Calculated properties

trigonal Mg2SrAs2 (P-3m1, #164), holes
functional: r2SCAN + spin-orbit coupling
maximum PF/τ at 300 K: 6.3 ×10¹⁰ W/(m K² s)
maximum PF/τ at 600 K: 23 ×10¹⁰ W/(m K² s)
maximum PF/τ at 900 K: 45 ×10¹⁰ W/(m K² s)

monoclinic CoBiCaO5 (P21/c, #14)
functional: r2SCAN+U and HSE06
total (electronic + ionic) dielectric constant: 12